* orthorhombic cobalt platinum nickel silicide (CoPtNi<sub>2</sub>Si<sub>4</sub>) (#38), Amm2 site ordering, fraction of unlike pairs = 50%: optB86b-vdW (remark: doubtful: it includes the strain energy of another functional's geometry) energy per atom referenced to the I4mm-ordered phase with 100% unlike pairs -20.09 meV per atom